DFT results

1. α-cristobalite SiO2(101) with 4.9 single silanols per nm², band of the O-H stretch of weakly hydrogen-bonded OH bonded to Si (the higher in wavenumber of 2 such; one mode per cell) at the reacting site after the step Hf-O-H* + ZrCl4 → Hf-O-ZrCl3* + HCl (earlier: HfCl4 binds at O-H and loses Cl as HCl, then H2O replaces the grafted group's Cl with OH, releasing HCl (three times)), 1.6 nm² cell: rev-vdW-DF2 (remark: the product may have lower forms) average length of the stretching bonds 0.979 Å
2. amorphous InGaZnO4, Ga atom (bonded to 5 O at 1.83 to 2.09 Å), defect-free, quenched sample 8: HSE06 on r2SCAN geometries (remark: such values missed their lab check; a learned potential made the glass) ⁷¹Ga NMR quadrupolar coupling parameter C_Q -12.0 MHz
3. ferroelectric orthorhombic hafnium(IV) oxide, arsenic dopant on a hafnium site (AsHf): DFT-HSE06 (remark: this method missed its lab check) highest thermodynamically stable charge state 1 e, lowest stable charge state q -1 e